monoclinic As2Se3 (arsenic(III) selenide) in C2/m, La_As, on the 4i site with 3 Se neighbours at a mean 2.47 Å, with the pure elements as reservoirs by r²SCAN+rVV10 with HSE06 band edges (remark: not checked against measurements) => formation energy ΔEf with the Fermi level at the center of the bandgap -5.00 eV, lowest-formation-energy charge state at midgap 0.00 e
monoclinic zirconium oxide, C_O–N_O pair, charge +1, on the O site with 3 Zr at 2.05 to 2.16 Å, atom: C with 1 N at 1.28 Å and 4 Zr at 2.34 to 2.84 Å, part of the defect by PBEsol ΔSCF on r²SCAN geometries (remark: such values missed their lab check; less sure, as charge may have moved towards the hole) => C 1s binding energy minus that of interstitial carbon in charge state +4 -7.10 eV
hydrogenated a-Si containing 10 atomic percent hydrogen (represented by H12Si108), one CH4 molecule, at one cell's lowest site, centred 2.51 Å from the nearest atom of the undisturbed glass, closest contact H to H 2.25 Å by r²SCAN+rVV10 (remark: not checked against measurements; a learned potential made the glass) => E_sol (vs. free gas, < 0 if bound) -0.16 eV, ΔZPE of dissolution 0.05 eV
bare Ru(0001), I atom (bonded to H, and to Ru of the surface) of intact adsorbed HI, coverage 0.99 per nm² by RPBE ΔSCF on r²SCAN+rVV10 geometries (remark: its lab check passed, but had no case like this; at best metastable, as a reacted form is lower) => EB(I 3d5/2) (EF = 0, calibrated to one experimental line) 620.67 eV
the reaction Ti(N(CH3)2)2Cl* + AlH3Cl* → TiH(N(CH3)2)2Cl* + AlH2Cl* on Al-terminated γ-TiAl(110) by rev-vdW-DF2 (remark: this method puts whole depositions too far uphill; a bond is so stretched that an adsorbate may be little more than its pieces) => ΔE_rxn (species adsorbed separately) -0.21 eV
pristine TiN (100) facet, O atom (bonded to C, and to Ti of the surface; O-C 1.23 Å, O-surface Ti 2.11 Å) of intact adsorbed Mo(CO)6, coverage 0.86 per nm² by r²SCAN ΔSCF on r²SCAN+rVV10 geometries (remark: not checked against measurements) => chemical shift ΔEb of the O 1s photoelectron line against C-bonded O in Mo hexacarbonyl vapour, on adding the substrate's work function before adsorption -5.27 eV, initial-state part of the O 1s shift (relative to O bonded to C in gaseous hexacarbonylmolybdenum, after adding the adsorbate-free surface's work function) -2.63 eV, final-state (screening) part of the O 1s shift (relative to O bonded to C in gaseous hexacarbonylmolybdenum, after adding the adsorbate-free surface's work function) -2.64 eV
isolated neutral Ar–Zn atom pair, lowest electronic state found, relative to the separate atoms by scalar-relativistic CCSD(T) (remark: not checked against measurements) => two-body interaction energy at 0.5 Å separation 1047.8 eV, two-body interaction energy at 0.6 Å separation 566.5 eV, two-body interaction energy at 0.7 Å separation 317.9 eV, two-body interaction energy at 0.8 Å separation 191.5 eV, two-body interaction energy at 0.9 Å separation 122.5 eV, two-body interaction energy at 1 Å separation 81.24 eV
In-Ga-Zn oxide (amorphous, 2:1:1 metal atomic ratio), O atom (bonded to 2 In and 1 Ga; 2.65 Å from the defect) at interstitial H (charge -1; as a hydroxyl; nearest metals Ga at 2.4 Å, In at 2.7 Å, In at 2.7 Å, In at 2.8 Å and In at 2.8 Å) by HSE06 on r²SCAN geometries (remark: such values missed their lab check; a learned potential made the glass; metals trap two of the electrons, and in HSE06 such forms are almost never as stable as charge +1) => ¹⁷O NMR quadrupolar coupling parameter C_Q 5.39 MHz
dissociation of adsorbed CH3CH(CH3)OH into adsorbed CH3CH(CH2)OH and H on Co(0001) by rev-vdW-DF2 => breaking C-H bond distance at the TS 1.54 Å, modulus of the imaginary harmonic frequency of the transition structure on a rigid slab 923 cm⁻¹, q_ads(TS), net Bader charge -0.22 e, change in forward activation energy on including zero-point energy -0.15 eV
monoclinic HfO2(-111) fluorinated to 18.3 F atoms/nm², I atom (in HfI3; bonded to Hf; one of 3 alike) of reacted HfI4 (split into HfI3 (on F) and I (on Hf)), coverage 0.76 per nm² by r²SCAN ΔSCF on r²SCAN+rVV10 geometries (remark: its lab check passed, but had no case like this; the surface is metastable, as it has a lower form; other products may be lower) => binding energy Eb of the iodine 3d5/2 level with respect to the vacuum level of the surface without adsorbates (calibrated to one measured line) 625.09 eV
hexagonal Laves phase WBe2, r2SCAN structure by DFT-HSE06 => ρ₀λ product along a (constant mean free path approximation) 24.1 ×10⁻¹⁶ Ω m², ρ₀λ product along c (constant mean free path approximation) 14.9 ×10⁻¹⁶ Ω m², ρ·λ (constant-MFP model, with ρ taken as 3/Tr σ) 20.0 ×10⁻¹⁶ Ω m²
InGaZnO4 (amorphous, quench rate = 3 K/ps), Zn atom (bonded to 4 O; 3.99 Å from the defect) at interstitial H (charge -1; as a hydroxyl; nearest metals Zn at 2.5 Å, Ga at 2.7 Å, Ga at 2.8 Å, Zn at 2.8 Å and In at 2.9 Å) by HSE06 on r²SCAN geometries (remark: such values missed their lab check; a learned potential made the glass; metals trap two of the electrons, and in HSE06 such forms are almost never as stable as charge +1) => ⁶⁷Zn quadrupole coupling constant (C_Q) -19.1 MHz
Si(100)-(2×1), with one Cl on each dimer atom, one impact of a neutral 25 eV Ar atom, incident along the normal, on a line that passes 0.51 Å from Cl 1.9 Å above the top and 0.27 Å from Si at the top, slab at 0 K, depths below the host's highest atom, negative above it by r²SCAN molecular dynamics (remark: one trajectory, not a mean) => depth of the projectile at t = 45.9 fs -2.78 Å, depth of the projectile at t = 63.7 fs -2.64 Å, depth of the projectile at t = 87.9 fs -2.59 Å, depth of the projectile at t = 116 fs -2.65 Å, depth of the projectile at t = 200 fs -3.39 Å, depth of the projectile at t = 242 fs -3.86 Å
tetragonal HfSiO4 (hafnium orthosilicate) in I4_1/amd, V_O–V_O pair, charge -1, spin 1/2, about C1 symmetry, nucleus: Si with 3 O at 1.69 to 1.70 Å, 3.02 Å from the atom with the most spin by DD-PBE0 on HSE06 geometries (remark: this charge is never the stable one; the isotropic part lacks core polarization) => ²⁹Si isotropic hyperfine coupling constant 80.1 MHz, ²⁹Si dipolar hyperfine coupling T (A∥ = a_iso + 2T) -5.79 MHz
gaseous PdF2⁺, quartet, cation of: palladium difluoride by ωB97M-V//ωB97X-D3(BJ) (remark: a ground state's spin is unsure) => ΔEel(quartet → doublet) 0.04 eV
gas-phase dissociative ionization e⁻ + MoMe3 → MoMe2⁺ + CH3 + 2 e⁻ by r²SCAN-D4//ωB97X-D3(BJ) (remark: not checked against measurements) => thermodynamic threshold energy at 0 K 9.91 eV